First-principles data

With vdW-DF3-opt1, we obtain for K2MgZrS4 in P2/m an E_form of -1.66 eV per atom.
With BEEF-vdW, we obtain for AgCuSb in F4̄3m an E_form of 0.06 eV per atom.